Simulation summary

At the PBEsol level, Ni4CuAl5 (#123) shows a compression modulus of 165 GPa.